Calculated properties

- InGaZnO4 in a low-density amorphous state at 4.75 g/cm³, O atom (bonded to 2 In and 1 Ga; 3.81 Å from the defect) at an O vacancy holding one H (charge +1; as H on metal; the missing O was bonded to 1 Ga and 2 Zn; nearest metals Ga at 1.8 Å, Zn at 2.1 Å, Zn at 2.8 Å, In at 3.1 Å and Ga at 3.7 Å): r²SCAN (remark: such values missed their lab check; a learned potential made the glass; the sign means little, as η is near 1) ¹⁷O quadrupolar coupling constant C_Q -4.16 MHz, quadrupole asymmetry parameter η 0.90